Simulation summary

| Compound | Space group | Method | Result |
|---|---|---|---|
| monoclinic C₆H₆CaCl₂N₂O | Pc, No. 7 | r2SCAN+rVV10 | N–H nearest-neighbor distance 1.01 Å; C–H nearest-neighbor distance 1.08 Å; C–O nearest-neighbor distance 1.24 Å; C–N nearest-neighbor distance 1.33 Å; shortest C–C bond length 1.39 Å; Ca–O nearest-neighbor distance 2.28 Å |
| CuAsS2 | Pna21 | r2SCAN shifted to the HSE06 gap | RI (long-wavelength limit) 3.15; high-frequency dielectric constant 9.92; real part of the complex refractive index at 589 nm 3.55; Δn (long-wavelength limit) 0.576; refractive-index anisotropy at 589 nm 0.578; direct absorption edge (α = 1 μm⁻¹) 1.15 eV |
| orthorhombic CsNiPdF₅ | Imma, No. 74 | r2SCAN+U | occupation n_5p per Cs atom 6.0; mean energy of the filled cesium 5p states measured from the valence band edge -7.12 eV; occupation n_3d per Ni atom 8.1; mean energy of the filled nickel 3d states measured from the valence band edge -3.35 eV; occupation n_4d per Pd atom 8.4; mean energy of the filled palladium 4d states measured from the valence band edge -2.17 eV |
| monoclinic Ca₂Mg₃Au₂Al | Cm, No. 8 | DFT (r2SCAN) | ΔHf -0.54 eV per atom |
| orthorhombic RbErZnTe₃ | Cmcm, No. 63 | r2SCAN+rVV10 | Vzz at the Rb nucleus 0.58 ×10²¹ V/m²; rubidium electric field gradient (EFG) asymmetry parameter 0.40; size of the Rb NMR quadrupolar coupling CQ 1.86 MHz; highest nuclear quadrupole resonance frequency of rubidium 0.956 MHz; Vzz at the Zn nucleus -2.63 ×10²¹ V/m²; zinc electric field gradient (EFG) asymmetry parameter 0.63 |
| tetragonal ScCu₄Zn₈ | I4/mmm, No. 139 | DFT (r2SCAN) | scandium 3d density of states at the Fermi energy per eV per scandium atom 1.71; copper 3d density of states at the Fermi energy per eV per copper atom 0.11; zinc 3d density of states at the Fermi energy per eV per zinc atom 0.009 |
| La2PdSn6 | Amm2 | DFT (r2SCAN) | Pd–Sn nearest-neighbor distance 2.60 Å; shortest Sn–Sn bond length 2.86 Å; La–Sn nearest-neighbor distance 3.33 Å |
| orthorhombic Sr₄TiRuO₈ | Cmmm, No. 65 | DFT (r2SCAN) | occupation n_3d per Ti atom 2.0; mean energy of the filled titanium 3d states measured from the valence band edge -5.05 eV; occupation n_4d per Ru atom 5.9; mean energy of the filled ruthenium 4d states measured from the valence band edge -4.52 eV; occupation n_2p per O atom 5.1; mean energy of the filled oxygen 2p states measured from the valence band edge -4.08 eV |